Calculated properties

formula, symmetry, method, result
Nb3Ir4Ga, "P4/mmm, #123", DFT (r2SCAN), minimum Ir–Ga interatomic distance 2.61 Å; minimum Nb–Ir interatomic distance 2.79 Å
Sm3InS6, Pnnm, DFT (r2SCAN), minimum In–S interatomic distance 2.46 Å; minimum Sm–S interatomic distance 2.78 Å